Simulation summary

the Ca3Ir4Sn4(100) surface (I-43m, #217) (8.0 Å thin film) was studied in r2SCAN+SOC (remark: doubtful: it includes the strain energy of another functional's geometry), where its surface energy per unit area equals 1.38 J/m^2.

Rb2KTaNb2O9 (P3m1, #156) was studied in DFT-PBEsol, where its mean atomic volume equals 13.1 Å³/atom.

Within DFT (r2SCAN), Au9In3BiSb2 (R3) is found to have a ΔEf of -0.07 eV per atom.

Within DFT (LDA), a neutral Rb-site vacancy in RbMnSe2 (I-4m2, #119) (36-site supercell, all Δμ = 0 relative to the elemental phases) (remark: doubtful: it includes the strain energy of another functional's geometry) is found to have a formation enthalpy of 2.63 eV.

the Ca3Al2Si2(010) surface (Immm, #71) (6.7 Å thin film) was studied in CHGNet 0.3.0 (machine-learned potential), where its surface energy per unit area equals 0.60 J/m^2.

Ca4Zn2Cd2As3P (Pm, #6) was studied in DFT-PBEsol, where its conduction-band effective mass equals 0.32 m₀.

the LaIr2In2(100) surface (I4/mmm, #139) (6.4 Å thin film) was studied in hybrid DFT (HSE06), where its density of states within about 0.2 eV of the Fermi energy equals 0.615 states/eV per atom.

WMo3S6Te2 (P3m1, #156) was studied in hybrid DFT (HSE06), where its calculated widest band gap in the vicinity of the Fermi level equals 0.789 eV and its calculated electronic gap between occupied and empty levels equals 0.789 eV.

Within TM, the Sn2BiSbSe5(010) surface (Cm, #8) (11.7 Å thin film) is found to have an electron affinity (EA) of 3.74 eV.

Ge substituting for Si in MgSiO3 post-perovskite (Cmcm) (1 in 6) was studied in hybrid DFT (HSE06), where its calculated widest band gap in the vicinity of the Fermi level equals 6.449 eV and its calculated electronic gap between occupied and empty levels equals 6.449 eV. When undoped MgSiO3 (enstatite, Pbca) is measured, the band gap is 8.8 eV (300 K, normal-incidence specular reflectance).

Within DFT-PBEsol, Y2Ni7 (R-3m, #166) is found to have a mean atomic volume of 13.6 Å³/atom.

Within DFT-PBEsol, As incorporated on the Ge sublattice (6-fold site) in U3Cu4Ge4 (C2/m, #12) (site fraction 1/12) is found to have a substitution energy E_sub of -0.20 eV.

Vanadium incorporated on the W sublattice in Ta2W2Mo (R-3m, #166) (site fraction 1/14) was studied in DFT (r2SCAN), where its substitution energy E_sub equals 0.23 eV.

Within r2SCAN+rVV10, the FePtNi2(100) surface (I-4m2, #119) (7.3 Å thin film) is found to have a magnetization M of 1.32 μB/atom.

In incorporated on the Ge sublattice in Mn3Ge (P63/mmc, #194) (site fraction 1/6) was studied in DFT-PBEsol, where its density of states within about 0.4 eV of the Fermi energy equals 1.266 states/eV per atom, its spin polarization P close to the Fermi level equals 40.27 %, its total magnetic moment per cell equals 25.63 Bohr magnetons and its largest local magnetic moment (spin contribution) equals 1.479 Bohr magnetons.

Within SOGGA, the SrMg2Rh(001) surface (Cmcm, #63) (4.0 Å thin film) (remark: doubtful) is found to have a WF of 3.33 eV.

Ag2In2STe2Se (C2) was studied in TM (remark: doubtful: this method may have relaxed the cell to another structure than the given one), where its hole effective mass (harmonic mean over directions) equals 0.236 m₀ and its formation energy referenced to the C2 phases of Ag2In2STe3 and Ag2In2SSe3 equals 5.333 meV atom⁻¹.

Ta2CSe2 (C2/m, #12) was studied in rVV10, where its mean atomic volume equals 17.9 Å³/atom.

Within DFT (r2SCAN), ScHfPd6 (P63/mmc, #194) is found to have a density of states within about 0.4 eV of the Fermi energy of 0.421 states/eV per atom.

Within hybrid DFT (HSE06), the (11-20) surface of MgLuAlO4 (R3m) (5.0 Å film) is found to have a calculated energy band gap of 4.49 eV.

Within DFT (LDA), Pb substituting for Bi (site 2 of 4) in La4Ni3Bi8 (P-4m2) (1 in 16) (remark: doubtful: it includes the strain energy of another functional's geometry) is found to have a substitution energy E_sub of 0.41 eV.

Within DFT-PBEsol, a neutral Sb-on-Pd antisite defect (next to 2 Mg, 7 Pd and 3 Sb) in MgPd4Sb (C2/m, #12) (36-atom simulation cell) is found to have a density of states within about 0.4 eV of the Fermi energy of 0.383 states/eV per atom.

rhombohedral KNbO3 (R3m) was studied in WC, where its calculated widest band gap in the vicinity of the Fermi level equals 2.129 eV and its calculated electronic gap between occupied and empty levels equals 2.129 eV.

Within SevenNet-l3i5 (machine-learned potential), Ti2InGa (P4/mmm, #123) is found to have a mean atomic volume of 17.5 Å³/atom.